DFT results

Fr2NiH4 in I4/mmm (on the lattice of Fr2PtH4) was studied in r2SCAN, where its GH equals 4.65 GPa, its VRH-averaged elastic modulus E equals 12.08 GPa, its C11 equals 13.61 GPa, its C12 equals 7.94 GPa and its C13 equals 6.51 GPa.

Within r2SCAN, KCN5O2 in Cc is found to have an atomic volume of 13.8 Å³ per atom.